| crystal | symmetry | system | method | remark | result |
|---|---|---|---|---|---|
| electron-impact fragmentation of H2CS gas into the cation HCS⁺ and the atomic anion H⁻ | - | - | B2GP-PLYP-D3(BJ)//ωB97X-D3(BJ) | not checked against measurements | thermochemical threshold at 0 K 10.87 eV |
| methylated a-SiO2 representing SiOCH, with surface densities of 2.8 nm⁻² for Si-CH3 and 1.4 nm⁻² for OH | - | reaction O-H* + SiMe3(NEt2) → O-SiMe3* + HNEt2 (SiMe3(NEt2) = (diethylamino)trimethylsilane), 1.45 nm² cell | HSE06-D3(BJ)//r2SCAN+rVV10 | not checked against measurements; one patch of a glass that a learned potential made; the slab may have a lower form | ΔE, separated reactants → adsorbed products -1.59 eV; ΔEr for non-interacting reactants going to non-interacting products -1.11 eV; by-product desorption energy 0.47 eV |
| conversion of surface-bound cyclopentadienyl into surface-bound cyclo[CCHCHCHCH] and an adsorbed hydrogen atom on the Al/Rh-terminated (110) face of RhAl | - | - | harmonic transition-state theory on RPBE//rev-vdW-DF2 | - | log10 of the rate constant of the forward reaction in s⁻¹ at 200 °C 4.2; log10 of the rate constant of the forward reaction in s⁻¹ at 300 °C 5.7; log10 of the rate constant of the forward reaction in s⁻¹ at 400 °C 6.9; common logarithm of the rate constant of the back reaction in s⁻¹ per site, at 300 °C and unit coverages 9.5 |
| interstitial H near the interface of Al2O3 on Al0.25Ga0.75N(0001) | - | 4.6 Å into the Al0.25Ga0.75N from interface 1, the Ga face, (0001), of Al0.25Ga0.75N against Al2O3, bonded to 1 N at charge +1, bonded to 1 Al + 2 Ga at charge -1 | DFT-HSE06 | one site in one model; a metastable level; the H stays a proton, with its electrons on the stack's own atoms; its depth differs with its charge; this method missed its lab check; includes rebonding | vertical charge transition level above the Al0.25Ga0.75N VBM (charge -1 → 0) 1.01 eV; Franck-Condon relaxation energy in charge state 0 after the vertical transition from -1 1.09 eV; configuration coordinate displacement ΔQ for the 0/-1 transition 5.6 amu^½ Å |
| Si0.5Ge0.5(100)(2×1) with one H per dimer atom | - | etch step (*Ge)2(*SiH)GeH + Cl2(g) → (*Ge)2GeHCl + *SiHCl (Cl2 breaking the Ge-Si dimer bond), 1.22 nm² cell | r2SCAN+rVV10 | this method missed its lab check on barriers; a lower path may exist; one random arrangement of the alloy | energy barrier from the adsorbed state 0.29 eV; saddle-point energy relative to the separated reactants 0.03 eV; reverse reaction barrier 3.31 eV; overall activation barrier (maximum energy increase from any state to a subsequent one) 0.29 eV |
| fluorite-structured NiSi2(111)-Si surface with 1 O adatom/cell | - | cut with its top layer 0.78 Å above the next (Ni) layer, 151 Å² surface cell | PBEsol + Boltzmann transport | the same calculation in r2SCAN missed its lab check on pure metals | diffusivity of surface scattering, 1 - p (0 if perfectly specular) 0.524; surface-scattering contribution to the resistivity–thickness product per surface, thick-film limit 14.83 μΩ cm nm; cross section for diffuse scattering per defect 3.9 Å²; resistivity-thickness product increment from surface defects, per unit areal density (1 nm⁻²), referenced to the clean surface 1.10 μΩ cm nm |
| PtAl2 | Fm-3m | fluorite-type structure, in tension along [100], other stresses relaxed | RPBE | past the first instability in r2SCAN | tensile Cauchy stress σ at a strain of 25% 18.1 GPa; tensile Cauchy stress σ at a strain of 27.5% 20.1 GPa; tensile Cauchy stress σ at a strain of 30% 22.1 GPa; tensile Cauchy stress σ at a strain of 32.5% 24.1 GPa; tensile Cauchy stress σ at a strain of 35% 26.1 GPa; tensile Cauchy stress σ at a strain of 37.5% 27.8 GPa |
| 2H-molybdenum disulfide | - | Rh_Mo defect | DFT-HSE06 | - | maximum stable charge state 1 e; lowest stable net charge -1 e |